Simulation summary

Ge(111), with one Cl on each top Ge atom, etch step F(g) → F (on the site's own Ge), with none of the surface's bonds parted (the first reaction of F• near the Ge-Ge back bond of (*Ge)3GeCl), 1.25 nm² cell by rev-vdW-DF2//r2SCAN+rVV10 (remark: r2SCAN+rVV10 missed its lab check on barriers; a barrierless path may exist; a state is metallic, and so sensitive to the k-mesh; another bond may react more easily; semilocal DFT tends to lower or remove radicals' barriers; the etchant has already bound at the start; the saddle may be that of another motion) -> E_act (measured from the beginning of the reaction pathway) 0.09 eV, transition-state energy minus the sum of the isolated reactant energies -2.93 eV
Na2Si2O5 (amorphous), reaction Si-O + HF → Si-F + H-O of one molecule with one Si-O bond, mean over 3 typical bonds by r2SCAN on r2SCAN+rVV10 geometries (remark: barely checked against measurements; a learned potential made the glass; probably about 0.2 eV too low, to judge by coupled cluster on molecules; the search is unsure in glasses with a metal; includes the molecule's move from another atom, where it may react more easily; at some sites a higher saddle may lie on the way) -> barrier height from the molecule's lowest-energy configuration adjacent to the bond 1.50 eV